Simulation summary

Formula, Symmetry, Method, Remark, Result
Y₃Ir₂Ag, No. 123, DFT (r2SCAN), -, formation energy per atom -0.72 eV atom⁻¹
ScCr₂GeS₆, No. 146, DFT (r2SCAN), -, avg. Bader charge (Sc) 1.86 e; avg. Bader charge (Cr) 1.41 e; avg. Bader charge (Ge) 1.21 e; avg. Bader charge (S) -0.98 e
CaMg₃₀NiO₃₂, No. 123, r2SCAN+U, -, number of 3d electrons per nickel atom in filled states 8.2; band center ε_3d − E_VBM of occupied Ni states -2.69 eV; number of 2p electrons per oxygen atom in filled states 5.5; band center ε_2p − E_VBM of occupied O states -2.64 eV
Li₈SrCd₄, No. 139, DFT (r2SCAN), -, hyperbolic window width 0.00 eV; average interband ε₂ between 800 and 2500 nm 24
Ba₂RuOF₆, No. 9, DFT (r2SCAN), -, C44 33.1 GPa; C55 51.1 GPa; C66 30.3 GPa; C15 -24.5 GPa; C25 8.1 GPa; C35 -36.9 GPa
TlSbO₃, No. 182, r2SCAN+rVV10, -, NN Sb–O separation 2.00 angstrom; NN Tl–O separation 2.54 angstrom
CaC2-type GdC₂, -, DFT (r2SCAN), -, C11 176 GPa; C12 88.8 GPa; C13 18.5 GPa; C33 452 GPa; C44 12.3 GPa; C66 80.5 GPa
Tl₃Ho₂PuS₆, No. 12, r2SCAN+rVV10, -, absolute local spin moment on Pu with SOC included and 4f moments omitted 4.53 μ_B
Pr(SO₄)(OH), No. 14, DFT (r2SCAN), 4f levels left out, formation energy relative to the convex hull 0.0 meV/atom; ρ 4.49 g/cm3
TlAg₂RuF₈, No. 10, DFT (r2SCAN), -, DOS(EF) (with SOC) 0.24 per eV per atom
Li₂LaNpF₈, No. 82, DFT (r2SCAN), -, electron density-of-states effective mass 34 m₀; electron effective density of states (Nc) at 300 K 5e+21 per cm³; energy distance to the next-lowest conduction band with the same spin orientation 0.04 eV; hole DOS mass mdh 40 m₀; effective valence band density of states (300 K) 6.3e+21 per cm³; ΔE to next VB (same spin) 0.05 eV
C₁₈H₆Ag₂N₁₄, No. 14, r2SCAN+rVV10, -, principal component of the electric field gradient at the silver site -11.2 ×10²¹ V/m²; EFG asymmetry parameter η at the Ag site 0.75
La4O4ICl3, P4mm, r2SCAN shifted to the HSE06 gap+SOC, -, refractive index n (λ → ∞) 2.02; ε_inf 4.09; 589 nm refractive index 2.06; long-wavelength refractive-index anisotropy 0.037; birefringence at 589 nm 0.039; constringence 36
MnNi₄Si, No. 12, DFT (r2SCAN), -, formation energy per atom -0.32 eV atom⁻¹
Ce2Co15Ga2, R-3m, r2SCAN+SOC, -, Ce orbital moment for magnetization along the c axis -0.266 μ_B; orbital magnetic moment of cerium with spins along the a axis -0.255 μ_B
Hg₂SeBrCl, No. 12, r2SCAN+rVV10, -, principal component of the electric field gradient at the selenium site -20.7 ×10²¹ V/m²; EFG asymmetry parameter η at the Se site 0.33; principal component of the electric field gradient at the bromine site 26.5 ×10²¹ V/m²; EFG asymmetry parameter η at the Br site 0.31; absolute value of eQV_zz/h at the bromine nucleus 197 MHz; highest Br NQR frequency 100 MHz
Cu₂WO₅, No. 12, r2SCAN shifted to the HSE06 gap, -, refractive index n (λ → ∞) 2.04; ε_inf 4.14; 589 nm refractive index 2.11; long-wavelength refractive-index anisotropy 0.061; birefringence at 589 nm 0.070; constringence 16
Ca₂NiCoN₂, No. 136, DFT (r2SCAN), -, density of states at the Fermi energy 0.23 per eV per atom
KLiPaSe₃, No. 11, r2SCAN+rVV10, -, NN Li–Se separation 2.54 angstrom; NN Pa–Se separation 2.77 angstrom; NN K–Se separation 3.39 angstrom
WGeAs, No. 12, DFT (r2SCAN), -, imaginary dielectric function ε2 (interband only) at 0.5 eV 23; imaginary dielectric function ε2 (interband only) at 0.75 eV 16; imaginary dielectric function ε2 (interband only) at 1 eV 13; imaginary dielectric function ε2 (interband only) at 1.25 eV 12; imaginary dielectric function ε2 (interband only) at 1.5 eV 14; imaginary dielectric function ε2 (interband only) at 2 eV 13
Sc₅Co₄Si₁₀, No. 127, DFT (r2SCAN), -, number of 3d electrons per scandium atom in filled states 2.0; normalized first moment of the occupied Sc 3d projected density of states about EF -2.40 eV; number of 3d electrons per cobalt atom in filled states 8.1; normalized first moment of the occupied Co 3d projected density of states about EF -2.20 eV; number of 3p electrons per silicon atom in filled states 2.9; normalized first moment of the occupied Si 3p projected density of states about EF -3.78 eV
MnPdZn2, I4/mmm, DFT (r2SCAN), "metallic, and in good metals electrons carry most of the heat", B/G 2.41; P-wave velocity VP 4.78 km/s; shear sound velocity 2.47 km/s; average sound speed v_avg 2.76 km/s; Debye characteristic temperature 340 K; κ_min 0.92 W/m·K
Ag₃SnI₂F₆, No. 12, DFT (r2SCAN), -, net spin moment with SOC 0.41 μB per formula unit
La₂Pd₂Sn, No. 71, DFT (r2SCAN), -, "abs. cross section per particle volume (small sphere in water, 400–700 nm) 17 μm²/μm³; abs. cross section per particle volume (small sphere in water, 700–1350 nm) 5.0 μm²/μm³"